Computed values

| Formula | Space group | Method | Result |
|---|---|---|---|
| Fe4CoGa2 intermetallic | R-3m, #166 | r2SCAN meta-GGA | field gradient Vzz (Co) -0.35 ×10²¹ V/m²; field gradient's asymmetry (Co) 0.00; quadrupole coupling size (Co) 3.56 MHz; highest NQR line (Co) 0.763 MHz; field gradient Vzz (Ga) 1.60 ×10²¹ V/m²; field gradient's asymmetry (Ga) 0.00 |
| C6H18Si2Te | C2/c | r2SCAN meta-GGA | r2SCAN gap without the coupling 4.31 eV |
| Ag3ZnAl3 intermetallic | R3m, #160 | r2SCAN meta-GGA | width of hyperbolic range 0.00 eV; mean interband ε2 from 800 to 2500 nm 30 |
| mawbyite (As2Fe2H2O10Pb) | - | r2SCAN+U | mean Bader charge (Pb) 1.54 e; mean Bader charge (Fe) 2.00 e; mean Bader charge (H) 0.63 e; mean Bader charge (As) 2.81 e; mean Bader charge (O) -1.24 e |
| La8RuAu5 intermetallic | I-4, #82 | r2SCAN meta-GGA | electrons per atom (filled shells, Au 5d) 9.5; band centre from the Fermi level (filled shells, Au 5d) -5.10 eV |
| CuSSb | Pmn21, #31 | r2SCAN meta-GGA | electrons per atom (filled shells, S 3p) 4.7; band centre from the Fermi level (filled shells, S 3p) -4.12 eV |
| Fe2CoAlC | P4/mmm | r2SCAN meta-GGA | interband ε2 (0.5 eV) 51; interband ε2 (0.75 eV) 27; interband ε2 (1 eV) 20; interband ε2 (1.25 eV) 21; interband ε2 (1.5 eV) 21; interband ε2 (2 eV) 13 |
| Ti3Pd5 intermetallic | Ibam, #72 | r2SCAN meta-GGA | formation energy -0.63 eV/atom |